Simulation summary

## Bi substituting for Ni in amorphous Ni55W45, mean across local environments, one per site
r2SCAN results
remark: not checked against measurements; a learned potential made the glass; only 1 site gave a value; sites were chosen for an easy hop of the host's atom
binding energy to a neighbouring Ni vacancy (positive if they attract): -0.17 eV